nickel germanide (NiGe) (space group P4/nmm, #129) was studied in DFT (PBEsol), where its lowest zone-centre optic mode frequency (negative when imaginary) equals 125.4 cm^-1.
Within hybrid DFT (HSE06), ZrTiVN3 (space group P312, #149) is found to have a calculated energy band gap of 0.00 eV.
Within HISS+SOC, Nb6PtGa (space group Pm-3) (on the lattice of Mo6PtGa) is found to have a density of electronic states g(E) within roughly 0.2 eV on either side of the Fermi level of 0.887 states/eV per atom.
AgCu2 (space group I4/mmm, #139) was studied in optPBE-vdW, where its density of electronic states g(E) within roughly 0.2 eV on either side of the Fermi level equals 0.308 states/eV per atom.
CaCrOSe (space group Pmn21) (on the lattice of CaCrOS) was studied in HISS, where its magnetic moment per atom equals 0.00 μB/atom.
Within r2SCAN+rVV10, Rb2MnBr4 (space group I4/mmm) (remark: not the ground state) is found to have a magnetic moment per atom of 0.71 μB/atom.
Within PET-OMat-S (machine-learned potential), Cr7Al2 (space group P-3m1, #164) (remark: without LO-TO splitting) is found to have a maximum zone-center phonon frequency (no LO-TO splitting) of 377 cm^-1.
Within DFT (r2SCAN), Mg3PCl3 (space group Pm) is found to have a ρ of 1.826 g/cm³, a nearest-neighbor distance averaged over all atoms of 2.426 Å, an a of 6.589 Å, a b-axis lattice constant of 4.185 Å, a c-axis lattice parameter of 6.936 Å and a lattice parameter β (conventional cell) of 90.96 degrees.
Within DFT (PBEsol), SrPd (space group R-3m) (on the lattice of SrCu) is found to have a lowest zone-centre optic mode frequency (negative when imaginary) of 76.94 cm^-1.
Within DFT (r2SCAN), WAlS4 (space group Cmmm, #65) is found to have a volume of 19.0 Å³ per atom.
RbK4CuSb2 (space group R-3m, #166) was studied in DFT (r2SCAN), where its hole effective mass (harmonic mean over directions) equals 0.939 m_0.
Ti2MoB6 (space group P6/mmm) was studied in DFT (LDA), where its calculated energy band gap equals 0.00 eV.
RhSn2 (space group Fm-3m, #225) ((001)-plane biaxial strain: +2%, cell clamped out of plane) was studied in rev-vdW-DF2 (remark: without LO-TO splitting), where its maximum zone-center phonon frequency (no LO-TO splitting) equals 128 cm^-1.
Within DFT (PBEsol), WVSi2C4 (space group P3m1) is found to have an elastic constant C33 of 481.1 GPa, an elastic constant C44 of 60.83 GPa, a VRH Poisson's ratio of 0.307, an aggregate compressional wave velocity VP of 7.575 km s⁻¹, a polycrystalline transverse sound velocity of 3.999 km s⁻¹ and a Debye temperature from elastic constants of 596.5 K.
Hf2MoPt (space group P4/mmm, #123) was studied in DFT (PBEsol), where its volume equals 17.6 Å³ per atom.
Within DFT (r2SCAN), Pb5C4Ge (space group I-4m2) (+1% biaxial strain in the (001) plane, other dimensions held) (remark: without LO-TO splitting) is found to have a maximum zone-center phonon frequency (no LO-TO splitting) of 496 cm^-1.
Within HSE06+D3(BJ), SnPtS2Te2 (space group P3m1, #156) is found to have a lowest zone-centre optic mode frequency (negative when imaginary) of 35.65 cm^-1.
Within DFT (LDA), 4H hexagonal elemental silver ((0001) plane strained biaxially by +1%) (remark: without LO-TO splitting) is found to have a maximum zone-center phonon frequency (no LO-TO splitting) of 193 cm^-1.
Within hybrid DFT (HSE06), Y4SbS3 (space group I4/mmm, #139) is found to have a heat of formation of -1.93 eV/atom.
Rb2BaSnI6 (space group R3, #146) was studied in hybrid DFT (HSE06), where its isotropic shear modulus μ (Hill approximation) equals 4.23 GPa, its Young's modulus (Voigt–Reuss–Hill average) equals 11.49 GPa, its elastic constant C11 equals 20.73 GPa, its elastic constant C12 equals 12.76 GPa, its elastic constant C13 equals 10.85 GPa and its elastic constant C33 equals 14.15 GPa.
Within DFT (PBEsol), LiCdInSe3 (space group Cm) (+1.2% biaxial strain in the (001) plane) (remark: doubtful) is found to have an orientationally averaged electronic relative permittivity εr,∞ of 6.698 and an isotropically averaged refractive index n(λ → ∞) of 2.588.
Na2AcLuS4 (space group P2/m, #10) (in the Na2AcLuSe4 lattice) was studied in hybrid DFT (HSE06) (remark: without LO-TO splitting), where its maximum zone-center phonon frequency (no LO-TO splitting) equals 255 cm^-1.
Within r2SCAN+rVV10, MoW3O12 (space group P4, #75) is found to have a heat of formation of -2.26 eV/atom.
Within AM05, TaVCu6Zn4 (space group I4/mmm, #139) (pressure: 5 GPa) is found to have a density of electronic states g(E) within roughly 0.4 eV on either side of the Fermi level of 0.481 states/eV per atom.
In2Ga2S3Se (space group P3m1) (at 1.5 GPa) was studied in rVV10 (remark: without LO-TO splitting), where its maximum zone-center phonon frequency (no LO-TO splitting) equals 318 cm^-1.
Sc4As3Sb (space group Cmmm) was studied in DFT (PBEsol), where its bulk modulus K equals 87 GPa.
Within hybrid DFT (HSE06), BaNi3 (space group R-3m, #166) (uniaxial strain ∥ [0001]: +2%, transverse dimensions constant) is found to have a lowest zone-centre optic mode frequency (negative when imaginary) of -181.5 cm^-1.
Within PBE0-1/3, Ga2AlAsSe2S (space group Cm, #8) is found to have a bulk modulus K of 42 GPa.
TiAu4 (space group I4/m, #87) (uniaxial strain ε = +1.5% along [100]) was studied in hybrid DFT (HSE06), where its calculated energy band gap equals 0.00 eV.
ZrSe5 (space group Cmcm, #63) was studied in rVV10, where its calculated energy band gap equals 0.00 eV.
Within DFT (PBEsol), TaWVC3 (space group R3, #146) is found to have a volume of 10.2 Å³ per atom.
Within r2SCAN+D3(BJ), NbWSSe3 (space group P3m1) (-1.6% biaxial strain in the (0001) plane) (remark: without LO-TO splitting) is found to have a maximum zone-center phonon frequency (no LO-TO splitting) of 399 cm^-1.